Simulation summary

With r2SCAN, we obtain for CsLi3Hg2S4 (I-4m2) a formation energy of -1.0 eV/atom.